GAM gives Se substituting for Te (site 2 of 2) in Cd2Zn2STe3 (Amm2) (1 in 12) a computed widest band gap in the vicinity of the Fermi level of 0.412 eV and a computed energy gap between occupied and unoccupied states of 0.412 eV. vdW-DF-cx predicts that the (100) surface plane of InGaWO₆ (P4̄2₁m, no. 113) (film thickness 9.4 Å) (remark: doubtful: it includes the strain energy of another functional's geometry) has a surface energy per unit area of 1.15 J/m^2. SCAN+rVV10 gives a tellurium dopant on a sulfur site (Te_S) (site 1 of 2) in Sc₄SiS₃ (I4/mmm, no. 139) (1 of 12 replaced) (remark: doubtful: it includes the strain energy of another functional's geometry) a ΔE_sub of 2.47 eV. HISS predicts that the (100) surface plane of LuB₂C (Pbam, no. 55) (film thickness 13.3 Å) has a computed energy gap of 0.00 eV. PET-OMat-S (machine-learned potential) predicts that ordered Ba₀.₅Sr₀.₅WO₄ (I4̄, no. 82) has a volume per atom of 16.5 Å³ per atom. DFT-r2SCAN predicts that a neutral iron vacancy defect (Vac_Fe) in CaTi2O4-type FeCr₂O₄ (42-atom simulation cell) has a mean radial shift ⟨Δr⟩ of the defect's first neighbours (negative if inward) of 0.074 Å and a largest atomic shift in the host crystal of 0.257 Å. DFT-r2SCAN predicts that a titanium dopant on a tantalum site (Ti_Ta) (site 2 of 2) in ordered Ta₀.₈Nb₀.₂Ir (P4/mmm, no. 123) (1 of 16 replaced) has a ΔE_sub of -0.42 eV. DFT-HSE06 predicts that an iodine dopant on a polonium site (I_Po) in La₂PoH₄ (R3̄m, no. 166) (1 of 4 replaced) has a computed widest band gap in the vicinity of the Fermi level of 1.861 eV and a computed energy gap between occupied and unoccupied states of 0.000 eV. DFT-r2SCAN predicts that the (100) surface of Nb3Si2 (P4/mbm) (13.4 Å film) has an electronic DOS in a window of about ±0.2 eV centered on the Fermi energy of 0.611 states/eV per atom. DFT-PBEsol predicts that WCo2Ni (I4/mmm) has a lowest optical phonon frequency at Γ (imaginary shown as negative) of 164.5 1/cm. r2SCAN+rVV10 predicts that LaScNiS₃ (P2₁/m, no. 11) has a volume per atom of 19.5 Å³ per atom. DFT-PBEsol gives Ti₃MnFe₂ (P4/mmm, no. 123) a lattice parameter a of 2.922 Å and a c-axis lattice parameter of 8.786 Å.